Computed values

[r2SCAN] Hf4TiN4 (space group I4/m): plasma frequency = 3.62 eV, rms Fermi velocity = 3.93 ×10⁵ m/s, resistivity times mean free path = 16.6 ×10⁻¹⁶ Ω m², lowest plasma frequency = 2.80 eV, highest plasma frequency = 3.97 eV, resistivity times mean free path along best axis = 14.4 ×10⁻¹⁶ Ω m²